Calculated properties

formula  symmetry  system  theory  ionization energy [eV]
SnCaBa(001) surface  Pnma  19.1-Å-thick slab  HSE03  2.47
NbSe2Cl2  P-1  sheet, 1 layer  HSE12s  5.99
2H-copper aluminum dioxide(10-10) surface  P63/mmc  12.3-Å-thick slab  r²SCAN+D3(BJ)  4.81
TaMg2N3(110) surface  C2/c  9.9-Å-thick slab  BLYP  4.16